Simulation summary

NiH, (001)-oriented film, about 9 Å thick, with Co for the outermost Ni by PBE => net magnetic moment 0.33 μB per atom
Y₂C, (112̄0)-oriented film, about 7 Å thick, with Ti for the outermost Y by HSE06 => net magnetic moment 0.32 μB per atom
CoPAs₂Cl₂ [C2] by rev-vdW-DF2 => net magnetic moment 0.17 μB per atom
L12 PtNi3 [Pm-3m], (111) surface, 8.4 Å film by PW91 => net magnetic moment 0.67 μB per atom
Fe₂Ni₃, (100)-oriented film, about 7 Å thick ({211} on the underlying cubic axes), with Pd for the outermost Ni by PBE => net magnetic moment 1.47 μB per atom
(100) trirutile CoSb₂O₆ surface, 9.3 Å film by PBEsol => net magnetic moment 0.34 μB per atom
(112̄0) Ni₂Cu₅ surface [R3̄m], 6.3 Å film by PBE => net magnetic moment 0.10 μB per atom
LaFeSi, (100) film, about 8 Å thick (on the ordered crystal's own axes), with Y for the outermost La by PBEsol => net magnetic moment 0.37 μB per atom